First-principles data

We ran ωB97X-D3(BJ) on the reactant adduct in the vapor-phase ligand-exchange step Sc(C₂H₅)Br₂ + Zn(C₂H₅)₂ → Sc(C₂H₅)₂Br + Zn(C₂H₅)Br (multiplicity = 1) and found that its Mayer bond order of the additional Sc–H bond between the two reactants is 0.13, its length of the additional C-Zn bond between the two reactants is 2.22 Å, its Mayer bond order of the additional C–Zn bond between the two reactants is 0.45 and its sum of Hirshfeld atomic charges Σq over the fragment from reactant 1 is -0.13 e.